compound  system  functional  remark  result
gas-phase reaction Ir(acac)(cod) → Ir(acac) + cod  acac: acetylacetonate, cod: 1,5-cyclooctadiene  rev-vdW-DF2//PBE0-D3(BJ)  not checked against measurements  ΔH_rxn at 298 K 469.0 kJ/mol
gas-phase silylation SiH2Cl2 + SiH2Cl2 → SiH2ClSiHCl2 + HCl  -  PBE0-D3(BJ)//ωB97X-D3(BJ)  not checked against measurements  heat of reaction ΔH at 298 K 88.2 kJ/mol
gas-phase reaction Zr(N(CH3)2)3Cp → Zr(CH3NCH2)(N(CH3)2)Cp + HN(CH3)2  -  r2SCAN-D4//PBE0-D3(BJ)  not checked against measurements  ΔH_rxn at 298 K 204.9 kJ/mol
the gas-phase protolysis MnCp2 + N2H4 → Mn(NH2NH)Cp + CpH  -  PBE0-D3(BJ)//ωB97X-D3(BJ)  the same calculation in ωB97M-V missed its lab check on transition metals' reaction enthalpies; a ground state's spin is unsure  heat of reaction ΔH at 298 K 80.3 kJ/mol
the gas-phase addition MoO2Cl2 + SiH4 → MoH(O)(SiH3O)Cl2  -  PW6B95-D3(BJ)//ωB97X-D3(BJ)  not checked against measurements  heat of reaction ΔH at 298 K -35.0 kJ/mol
gas-phase reaction MoCp2 + HOSiH2OSiH2OH → MoH(OSiH2OSiH2OH)Cp2  second reactant: a molecular model of a pair of neighbouring silanols; surface modeled: silica  PW6B95-D3(BJ)//ωB97X-D3(BJ)  not checked against measurements  heat of reaction ΔH at 298 K -133.7 kJ/mol
gas-phase reaction SiMe(OMe)3 + HF → SiMeF(OMe)2 + MeOH  -  r2SCAN-D4//PBE0-D3(BJ)  not checked against measurements  heat of reaction at 298 K (ΔH, negative if exothermic) -45.5 kJ/mol
gas-phase reaction Co(Me-amd)2 → CoH(Me-amd) + CH3NC(CH3)NCH2  Me-amd: N,N'-dimethylacetamidinate  r2SCAN+rVV10//PBE0-D3(BJ)  not checked against measurements; a ground state's spin is unsure  ΔH_rxn at 298 K 273.4 kJ/mol
gas-phase silylation Rh(EtCp)(CO)2 + SiH4 → Rh(SiH3)(CO)2 + EtCpH  EtCpH: 1-ethylcyclopentadiene  r2SCAN-D4//ωB97X-D3(BJ)  not checked against measurements  heat of reaction ΔH at 298 K 136.7 kJ/mol
gas-phase reaction SiH2I2 → SiH2I + I  -  ωB97M-V//PBE0-D3(BJ)  not checked against measurements  ΔH_rxn at 298 K 292.3 kJ/mol
gas-phase reaction Ir(allyl)(CO)2 + NH3 → Ir(NH2)(CO)2 + propene  -  PBE0-D3(BJ)  not checked against measurements  heat of reaction at 298 K (ΔH, negative if exothermic) 74.9 kJ/mol; ΔS(298 K, 1 bar) for the reaction 31 J/(mol K)
gas-phase oxidative addition Rh(MeCp) + HI → RhH(MeCp)I  -  CCSD(T)//ωB97X-D3(BJ)  the same calculation in ωB97M-V missed its lab check on transition metals' reaction enthalpies  heat of reaction ΔH at 298 K -267.5 kJ/mol
gas-phase reaction Zr(N(CH3)2)4 → ZrH(N(CH3)2)3 + CH3NCH2  -  ωB97M(2)//PBE0-D3(BJ)  not checked against measurements  ΔH_rxn at 298 K 187.3 kJ/mol
gas-phase reaction Ca(acac)2 + H2O → Ca(OH)(acac) + Hacac  acac: acetylacetonato  ωB97M-V//PBE0-D3(BJ)  not checked against measurements  heat of reaction at 298 K (ΔH, negative if exothermic) 126.5 kJ/mol; Gibbs free energy change of the reaction at 298 K and 1 bar 111 kJ/mol; Gibbs free energy change of the reaction at 500 K and 1 bar 100 kJ/mol; Gibbs free energy change of the reaction at 700 K and 1 bar 88 kJ/mol
gas-phase reaction Y(iPr-fmd)3 + H2O → Y(OH)(iPr-fmd)2 + HiPr-fmd  iPr-fmd: N,N'-diisopropylformamidinato  PBE0-D3(BJ)  not checked against measurements  heat of reaction at 298 K (ΔH, negative if exothermic) 42.6 kJ/mol; ΔS(298 K, 1 bar) for the reaction 89 J/(mol K)
gas-phase reaction C6H5NH2 + Si(O)(OSiH3)2 → Si(OH)(OSiH3)2(NHC6H5)  second reactant: a molecular model of a silanone, which is an Si=O; surface modeled: silica  r2SCAN-D4//ωB97X-D3(BJ)  not checked against measurements  heat of reaction ΔH at 298 K -258.4 kJ/mol